Task: estimate the PET-OMat-S (machine-learned potential) result for rhombohedral NiO [R-3m] (under uniaxial strain of -2% in the [11-20] direction).
Answer: strain energy 2.729 meV per atom and uniaxial tensile stress (negative in compression) -4.691 GPa

Task: estimate the DFT (PBEsol) result for tetragonal Ba3O9TiZr2 [P4/mmm] (under uniaxial strain of +1% in the [110] direction).
Answer: strain energy 1.036 meV per atom and uniaxial tensile stress (negative in compression) 2.457 GPa